Computed values

ωB97M-V//r2SCAN+rVV10 predicts that the reaction Cl* + H* → HCl(g) (recombinative desorption) at the two atoms of one dimer (Si-Cl and Ge-H) on otherwise H-saturated Si(001)(2×1) (2.36 nm² cell) (remark: not checked against measurements) has an energy change of reaction, final state = separated products of 2.80 eV.
optB88-vdW//rev-vdW-DF2 gives the Al(CH3)F2* fragmentation step giving AlF2* + CH3* on an Mo(110) slab (remark: this method puts whole depositions too far uphill) a ΔrE for separately adsorbed species of -0.17 eV.
HSE06-D3(BJ)//r2SCAN+rVV10 gives the reaction [C5H6N]* + Ru(tmm)(CO)3 → [C5H6N]Ru(tmm)(CO)2* + CO (Ru(tmm)(CO)3 = tricarbonyl(trimethylenemethane)ruthenium) at a full inhibitor layer of pyridine (bound by pyridine + H* → C5H6N*; 1.4 per nm²), less one molecule per cell, on non-crystalline TiO2 with 4.1 surface OH groups per square nanometer (1.46 nm² cell) (remark: not checked against measurements; a product has no bond to the surface, and might desorb; one patch of a glass that a learned potential made) an energy change of reaction from isolated reactants to adsorbed products of 1.05 eV and an E(separated products) − E(separated reactants) of 1.35 eV.
r2SCAN+rVV10//rev-vdW-DF2 predicts that the reaction Zn(N(CH3)2)(C2H5)* → Zn(C2H5)* + N(CH3)2* on W(110) (remark: this method puts whole depositions too far uphill) has a ΔrE for separately adsorbed species of -0.48 eV.
HSE06-D3(BJ)//r2SCAN+rVV10 predicts that the reaction HfCl4 → HfCl3* + Cl* at a full inhibitor layer of 2,2,6,6-tetramethyl-3,5-heptanedione (enol) (bound by Hthd + OH* → C11H19O2* + H2O; 1.7 per nm²) on amorphous HfO2 with 6.7 OH per nm² (1.19 nm² cell) (remark: not checked against measurements; in the adsorbed product the ligand only bridges to the surface; one patch of a glass that a learned potential made) has an energy change of reaction from isolated reactants to adsorbed products of -1.03 eV.
rev-vdW-DF2//r2SCAN+rVV10 predicts that the reaction butanal → C4H7O* + H* (as an enolate) on hydroxylated m-ZrO2(-111) slab carrying 4.5 bridging OH per nm² (1.33 nm² cell) (remark: not checked against measurements) has an energy change of reaction from isolated reactants to adsorbed products of -0.76 eV.
r2SCAN+rVV10//rev-vdW-DF2 predicts that Cl atom transfer from adsorbed TiCl2 to the Al-terminated Al3Ti(110) surface, leaving TiCl* (remark: this method puts whole depositions too far uphill) has a ΔrE for separately adsorbed species of 0.57 eV.
optB88-vdW//r2SCAN+rVV10 gives the reaction Mo(CO)6 → Mo(CO)5* + CO on Si(100)-(2×1) surface with one OH and one H per dimer and all OH groups aligned on one side of the row (1.18 nm² cell) (remark: not checked against measurements) an energy change of reaction from isolated reactants to adsorbed products of 0.27 eV, an E(separated products) − E(separated reactants) of 0.45 eV and a ΔE_des (gaseous product) of 0.19 eV.